DFT results

Task: estimate the rev-vdW-DF2 result for CHCCO on Cu(111).
Answer: closest C(ads)–Cu(surf) contact 1.99 Å, intra-adsorbate C–H bond length 1.10 Å, longest carbon-carbon bond length in the adsorbate 1.43 Å and intra-adsorbate C–O bond length 1.17 Å